| Compound | Case | Theory | Remark | Result |
|---|---|---|---|---|
| N substituting for O, with H added, near the a-Al₂O₃/a-InGa₃Zn₂O₈ interface | 0.2 Å from interface 1 on the amorphous InGa₃Zn₂O₈ side | HSE06 | one site in one model; a metastable level; the glass itself may hold the carrier; the passivant doesn't stay bonded at the defect; a nearby site is lower; a lower state of another sort isn't counted; includes a wider rearrangement of the stack; its depth differs with its charge; this method missed its lab check | (+3/+2) charge transition level above the VBM of amorphous InGa₃Zn₂O₈ 2.27 eV |
| interstitial fluorine near the interface between amorphous HfO₂ and the underlying amorphous InGa₃Zn₂O₈ | 5.4 Å from interface 1 in a-InGa₃Zn₂O₈, bonded to 1 Ga for q = +1 and to 2 Zn for q = -1 | TASK | one site in one model; a metastable level in HSE06; includes a wider rearrangement of the stack; involves a charge at which the stack's own anions bond to each other; the defect moves or rebonds away from this site; the same calculation in HSE06 missed its lab check | (+1/0) charge transition level above the VBM of amorphous InGa₃Zn₂O₈ 1.55 eV |